{"formula": "CdZn3O4", "sg": "Pm", "case": "-3% biaxial strain in the (001) plane", "xc": "PBE", "distance from Cd to its farthest first-shell neighbor [angstrom]": 2.234, "εzz (z normal to the (001) plane) [%]": 3.407}
{"formula": "CdGeH₂O₄", "sg": "Pm, monoclinic", "xc": "PBEsol", "distance from Cd to its farthest first-shell neighbor [angstrom]": 2.797}
{"formula": "AsCd₃Sb", "sg": "Cmme, orthorhombic", "xc": "PBEsol", "distance from Cd to its farthest first-shell neighbor [angstrom]": 3.442}
{"formula": "Br₂CdGeO₂", "sg": "Pmm2, orthorhombic", "case": "at 1.5 GPa", "xc": "PBE+D3(BJ)", "distance from Cd to its farthest first-shell neighbor [angstrom]": 2.201, "change in cell volume [%]": -3.639}
{"formula": "magnesium cadmium zinc sulfide MgCdZn₂S₄", "sg": "Amm2, orthorhombic", "case": "+2.4% biaxial strain in the (010) plane", "xc": "r2SCAN", "distance from Cd to its farthest first-shell neighbor [angstrom]": 2.542, "εzz (z normal to the (010) plane) [%]": -1.859}
{"formula": "CdSSe₂Zn₂", "sg": "Cm, monoclinic", "case": "+1% uniaxial strain along [100]", "xc": "PBE", "distance from Cd to its farthest first-shell neighbor [angstrom]": 2.677, "⟨ε⊥⟩ [%]": -0.267}
{"formula": "Cd₂Mn₂SeTe₃", "sg": "Cm, monoclinic", "case": "+3% biaxial strain in the (001) plane", "xc": "PBEsol", "distance from Cd to its farthest first-shell neighbor [angstrom]": 2.828, "εzz (z normal to the (001) plane) [%]": -3.955}
{"formula": "CdHgZn2Te4", "sg": "Cm", "case": "+3% uniaxial strain along [010]", "xc": "PBE", "distance from Cd to its farthest first-shell neighbor [angstrom]": 2.861, "⟨ε⊥⟩ [%]": -0.902}
{"formula": "cadmium manganese telluride CdMnTe₂", "sg": "Cm, monoclinic", "case": "-0.75% uniaxial strain along [010]", "xc": "PBEsol", "distance from Cd to its farthest first-shell neighbor [angstrom]": 2.800, "⟨ε⊥⟩ [%]": 0.277}
{"formula": "As₂CdGeRb", "sg": "P1̄, triclinic", "case": "-1.2% uniaxial strain along [100]", "xc": "PBE", "distance from Cd to its farthest first-shell neighbor [angstrom]": 3.258, "⟨ε⊥⟩ [%]": 0.240}
{"formula": "cadmium gallium tin oxide Cd₃Ga₂SnO₈", "sg": "Cm, monoclinic", "case": "+2% biaxial strain in the (100) plane", "xc": "PBE", "distance from Cd to its farthest first-shell neighbor [angstrom]": 2.687, "εzz (z normal to the (100) plane) [%]": -1.839}
{"formula": "cadmium zinc platinum fluoride CdZnPt₂F₁₂", "sg": "P1̄, triclinic", "case": "-3% biaxial strain in the (001) plane", "xc": "PBE", "distance from Cd to its farthest first-shell neighbor [angstrom]": 2.263, "εzz (z normal to the (001) plane) [%]": 3.391}
{"formula": "magnesium cadmium tin selenide Mg₂CdSn₅Se₈", "sg": "Pm, monoclinic", "case": "+2.4% biaxial strain in the (001) plane", "xc": "rev-vdW-DF2", "distance from Cd to its farthest first-shell neighbor [angstrom]": 2.760, "εzz (z normal to the (001) plane) [%]": -1.316}
{"formula": "cadmium mercury zinc oxide CdHg₂Zn₃O₆", "sg": "Cm, monoclinic", "case": "-3% biaxial strain in the (100) plane", "xc": "PBEsol", "distance from Cd to its farthest first-shell neighbor [angstrom]": 2.239, "εzz (z normal to the (100) plane) [%]": 3.288}
{"formula": "cobalt cadmium boride CoCdB₂", "sg": "Amm2, orthorhombic", "case": "at 5 GPa", "xc": "PBEsol", "distance from Cd to its farthest first-shell neighbor [angstrom]": 2.942, "change in cell volume [%]": -3.349}
{"formula": "Cd-Zr-Ni-In compound CdZrNi₂In", "sg": "Cmmm, orthorhombic", "xc": "PBEsol", "distance from Cd to its farthest first-shell neighbor [angstrom]": 2.724}
{"formula": "CdSn2GeO4", "sg": "Cm", "case": "at 1.5 GPa", "xc": "rev-vdW-DF2", "distance from Cd to its farthest first-shell neighbor [angstrom]": 2.495, "change in cell volume [%]": -3.018}
{"formula": "cadmium tin telluride CdSnTe₂", "sg": "Cmmm, orthorhombic", "xc": "PBE", "distance from Cd to its farthest first-shell neighbor [angstrom]": 3.125}
{"formula": "Cd₆S₃Se₂Te", "sg": "Cm, monoclinic", "case": "+1% uniaxial strain along [100]", "xc": "LDA", "distance from Cd to its farthest first-shell neighbor [angstrom]": 2.756, "⟨ε⊥⟩ [%]": -0.370}
{"formula": "ordered Cd₀.₅Zn₀.₅S", "sg": "Pm, monoclinic", "case": "+1.5% biaxial strain in the (001) plane", "xc": "PBEsol", "distance from Cd to its farthest first-shell neighbor [angstrom]": 2.540, "εzz (z normal to the (001) plane) [%]": -1.157}
{"formula": "Cd₈S₄Se₃Te", "sg": "Pm, monoclinic", "case": "-1% uniaxial strain along [001]", "xc": "PBE", "distance from Cd to its farthest first-shell neighbor [angstrom]": 2.823, "⟨ε⊥⟩ [%]": 0.309}
{"formula": "Mg2Cd2ZnHgTe6", "sg": "C2", "case": "+0.5% biaxial strain in the (100) plane", "xc": "r2SCAN", "distance from Cd to its farthest first-shell neighbor [angstrom]": 2.841, "εzz (z normal to the (100) plane) [%]": -0.653}
{"formula": "lead cadmium sulfide PbCd₂S₃", "sg": "Cc, monoclinic", "case": "-3.6% uniaxial strain along [010]", "xc": "PBEsol", "distance from Cd to its farthest first-shell neighbor [angstrom]": 2.547, "⟨ε⊥⟩ [%]": 1.803}
{"formula": "cadmium manganese telluride Cd₂MnTe₃", "sg": "Cm, monoclinic", "case": "+3% uniaxial strain along [010]", "xc": "PBEsol", "distance from Cd to its farthest first-shell neighbor [angstrom]": 2.810, "⟨ε⊥⟩ [%]": -1.092}
{"formula": "Cd₃PSb", "sg": "Pmm2, orthorhombic", "xc": "PBEsol", "distance from Cd to its farthest first-shell neighbor [angstrom]": 3.510}
{"formula": "magnesium cadmium zinc selenide MgCd₂ZnSe₄", "sg": "Amm2, orthorhombic", "case": "-2.4% uniaxial strain along [100]", "xc": "PBEsol", "distance from Cd to its farthest first-shell neighbor [angstrom]": 2.644, "⟨ε⊥⟩ [%]": 0.816}
{"formula": "ordered Cd₀.₇₅Zn₀.₂₅Se", "sg": "Cm, monoclinic", "case": "-1% biaxial strain in the (010) plane", "xc": "PBEsol", "distance from Cd to its farthest first-shell neighbor [angstrom]": 2.646, "εzz (z normal to the (010) plane) [%]": 1.118}
{"formula": "Cd₃S₂Se", "sg": "Cm, monoclinic", "case": "-0.75% biaxial strain in the (100) plane", "xc": "PBEsol", "distance from Cd to its farthest first-shell neighbor [angstrom]": 2.628, "εzz (z normal to the (100) plane) [%]": 0.923}
{"formula": "CdZnSSe", "sg": "Pmc21", "case": "+1.2% uniaxial strain along [010]", "xc": "PBEsol", "distance from Cd to its farthest first-shell neighbor [angstrom]": 2.613, "⟨ε⊥⟩ [%]": -0.406}
{"formula": "ordered Mg₀.₆Cd₀.₄O", "sg": "Immm, orthorhombic", "case": "+1% biaxial strain in the (001) plane", "xc": "PBEsol", "distance from Cd to its farthest first-shell neighbor [angstrom]": 2.399, "εzz (z normal to the (001) plane) [%]": -0.726}
{"formula": "lead cadmium sulfide Pb₃CdS₄", "sg": "Pmmm, orthorhombic", "case": "-1% biaxial strain in the (001) plane", "xc": "r2SCAN", "distance from Cd to its farthest first-shell neighbor [angstrom]": 2.915, "εzz (z normal to the (001) plane) [%]": 0.791}
{"formula": "Pt-Cd-In compound Pt₃Cd₃In₂", "sg": "Pmm2, orthorhombic", "case": "-0.5% uniaxial strain along [010]", "xc": "PBE", "distance from Cd to its farthest first-shell neighbor [angstrom]": 3.214, "⟨ε⊥⟩ [%]": 0.198}